Calculated properties

V8Cr [I4/mmm, No. 139], (100)-oriented surface, 17.7 Å slab; r2SCAN; surface energy 2.61 J/m²
AuAgCuIn [P3m1], (11-20) surface, 7.5 Å film; HSE06; theoretical electronic band gap 0.00 eV
ordered Sn0.2Ge0.8S0.4Te0.6 [Cm, No. 8], neutral missing Te atom (site 2 of 3), relative to the pure elements, supercell of 30 atoms; PET-OMAD-S (machine-learned potential); defect formation enthalpy ΔHf 1.38 eV
Ba8Pt5 [Amm2, No. 38], neutral missing Ba atom (9-fold site), Pt-rich limit, 26-atom supercell; PET-MAD-S 1.6 (machine-learned potential); defect formation enthalpy ΔHf 0.47 eV
15R-zinc(II) sulfide, Sb substituting for Zn (site 2 of 5), doped with 5% antimony; r2SCAN; total magnetization of the cell 1 μ_B; maximum local spin moment 0.312 μ_B
TlCrO2Cl2 [Pmm2, No. 25], nanosheet, 2 ML; HSE06; magnetization M 0.50 μ_B/atom
LaZr2NbO8 [I-4], neutral Nb-on-Zr antisite (4-fold site), 24-atom cell; r2SCAN; theoretical largest gap near EF 3.334 eV; theoretical E_gap (HOMO-LUMO) 0.000 eV
NiCu2Al3 [P4/mmm, No. 123], (110)-oriented surface, 10.4 Å slab; r2SCAN; theoretical electronic band gap 0.00 eV
Sn3Ge3Se2Te4 [P1], neutral H interstitial, 24-atom cell, from the pure elements; HSE06 (remark: doubtful: it includes the strain energy of another functional's geometry); defect formation enthalpy ΔHf 1.33 eV
Ba2NiP [R3m], La substituting for Ba (site 2 of 2), 1 in 14; N12 (remark: doubtful: it includes the strain energy of another functional's geometry); substitution energy E_sub -0.59 eV
Ag2CuSiS4 [I-4, No. 82], In substituting for Si, 1 in every 4 substituted; r2SCAN+SOC (remark: doubtful: it includes the strain energy of another functional's geometry); substitution energy E_sub 1.17 eV
LiSc2NbN4 [Fmm2], neutral Li vacancy, 32-atom cell; HISS (remark: doubtful); theoretical largest gap near EF 0.809 eV; total magnetization of the cell 1 μ_B
LiCo2Si [Fm-3m, No. 225]; PBEsol (remark: doubtful); DOS within ~0.4 eV of EF 0.688 states/eV per atom
HfZrVS6 [Cm, No. 8], nanosheet, thickness 1 layer; r2SCAN+D3(BJ)-ATM; ionization energy 6.42 eV
Ti2MoGe2Si4 [C222, No. 21]; r2SCAN; unit cell dimension a 4.755 Å; cell length b 8.270 Å; c lattice constant 6.544 Å
LaAuCuGa2 [Cmme, No. 67], Li substituting for Au, 1 in every 6 substituted; r2SCAN+rVV10; substitution energy E_sub 0.42 eV
YIrZn [Cmcm, No. 63], Pt substituting for Ir, 1 in every 12 substituted; PBEsol; DOS within ~0.4 eV of EF 0.486 states/eV per atom
Zr5InPb3 [P6_3/mcm, No. 193], Sc substituting for Zr (7-fold site), 1 in every 20 substituted; r2SCAN; substitution energy E_sub -0.20 eV
Ba2IrO6 [Fm-3m, No. 225], (111)-oriented surface, 14.0 Å slab; HSE06; DOS within ~0.2 eV of EF 0.453 states/eV per atom
LaTl5Te4 [C2/m]; PBEsol; hole eff. mass (directional harmonic avg.) 0.368 mₑ; G_VRH 6.53 GPa; E_VRH 17.99 GPa; VRH Poisson's ratio 0.378; aggregate compressional wave velocity VP 2.066 km/s
NbWS3Te [Pmm2, No. 25], Al substituting for W (10-fold site), 1 in every 4 substituted; r2SCAN+rVV10; DOS within ~0.4 eV of EF 0.377 states/eV per atom
WCrMn4 [F-43m, No. 216], Re substituting for W, 1 in every 4 substituted; PBEsol; substitution energy E_sub -0.25 eV
CsTiSeS2 [P-1, No. 2], (110)-oriented surface, 13.7 Å slab; HSE06; ionization energy 4.46 eV
baddeleyite-type TaNO, Cr substituting for Ta, 1 in every 8 substituted; HSE06; substitution energy E_sub 5.70 eV
IrCo [Pnma, No. 62], (001)-oriented surface, 10.3 Å slab; PBEsol; DOS within ~0.2 eV of EF 1.572 states/eV per atom; DOS spin polarization near EF -18.74 %; maximum local spin moment 1.733 μ_B
Be2BO3F [R-3c], Sn substituting for B, 1 in 6; PBEsol; total magnetization of the cell 1 μ_B
BiGaO3 [Pmc2_1, No. 26], (010)-oriented surface, 5.9 Å slab; LDA; theoretical electronic band gap 1.63 eV
CaAl2S2Se2 [Cccm, No. 66], neutral Al self-interstitial, periodic cell with 56 atoms; PBEsol+D3(BJ); total magnetization of the cell 1 μ_B; maximum local spin moment 0.114 μ_B
TiSe2O6 [R3], V substituting for Ti, 1 in 4; r2SCAN+D3(BJ) (remark: doubtful); c lattice constant 18.32 Å
zinc(II) oxide [F-43m, No. 216]; HSE06; theoretical largest gap near EF 2.385 eV; theoretical E_gap (HOMO-LUMO) 2.385 eV; vs experimental value: band gap 3.27 eV (zinc blende)
Ti2Sn3Se10 [P-1, No. 2], Bi substituting for Se (site 2 of 5), 1 in every 20 substituted; LDA; DOS within ~0.4 eV of EF 0.309 states/eV per atom
anti-NiAs-type niobium mononitride, Hf substituting for Nb, 1 in every 18 substituted; r2SCAN; DOS within ~0.4 eV of EF 0.229 states/eV per atom